Computed values

We ran hybrid DFT (HSE06) on trigonal SnSb4Se7 (P-3m1) and found that its calculated minimum vertical band gap is 0.294 eV.

When trigonal PtRbO6Cl (P312) is calculated with DFT (r2SCAN), the volume per atom is 14.6 Å^3/atom.

We ran WC on CaCl2-type PtO2 (-4.5% uniaxial deformation along [001], cell otherwise fixed) and found that its frequency of the lowest Γ-point optical mode (negative values denote imaginary frequencies) is 181.2 1/cm.

We ran SCAN0 on trigonal ordered GeI0.5Br1.5 (P-3m1) and found that its calculated E_gap is 3.46 eV.

We ran HSE06+D3 on rhombohedral Bi2S2Se (R-3m) and found that its calculated E_gap is 1.52 eV.

When cubic V2WZr (Fm-3m) is calculated with MACE-MPA-0 (machine-learned potential), the elastic constant C11 is 263.6 GPa, the elastic constant C12 is 127.4 GPa and the elastic constant C44 is -0.58 GPa.

When tetragonal Hg3BeS4 (I-42m) is calculated with PET-OMat-S+D3(BJ) (machine-learned potential) (remark: without LO-TO splitting), the top zone-centre optical mode is 512 1/cm.

We ran mBEEF on Ta3Ir2In3 (P-62m) and found that its electronic density of states near the Fermi level (within about 0.2 eV) is 0.541 states/eV per atom.